DFT results

| Compound | System | Method | Remark | Result |
|---|---|---|---|---|
| Si(001)-(2×1):Cl surface, apart from the reacting sites | reaction SiH2Cl2(g) → SiH2Cl* + Cl* (dissociative adsorption) at the two atoms of one dimer (bare Si and bare Si), 2.36 nm² surface cell | transition-state theory on RPBE//r²SCAN+rVV10 | r2SCAN+rVV10 missed its lab check on barriers | log rate (base 10, s⁻¹ per free site) with the gas at 1 Torr as the initial state, at 400 °C -1.2; log rate (base 10, s⁻¹ per free site) with the gas at 1 Torr as the initial state, at 600 °C -0.6; log rate (base 10, s⁻¹ per free site) with the gas at 1 Torr as the initial state, at 800 °C -0.2; log rate (base 10, s⁻¹ per free site) with the gas at 1 Torr as the initial state, at 1000 °C 0.1 |
| α-cristobalite SiO2(101) with 4.9 Q3 silanols per nm² | etch step (*O)3SiF + CH2F2(g) → (*O)2SiF2 + *OCH2F (CH2F2 breaking the Si-O back bond), 1.63 nm² surface cell | transition-state theory on ωB97M-V//r²SCAN+rVV10 | r2SCAN+rVV10 missed its lab check on barriers | lg(r/s⁻¹) per free surface site at 25 °C, starting from the gas at a pressure of 1 Torr -39.2; lg(r/s⁻¹) per free surface site at 250 °C, starting from the gas at a pressure of 1 Torr -21.7; lg(r/s⁻¹) per free surface site at 600 °C, starting from the gas at a pressure of 1 Torr -12.2; log10 of the rate constant (s⁻¹) from the adsorbed state at 25 °C -34.4; log10 of the rate constant (s⁻¹) from the adsorbed state at 250 °C -14.7; log10 of the rate constant (s⁻¹) from the adsorbed state at 600 °C -4.1 |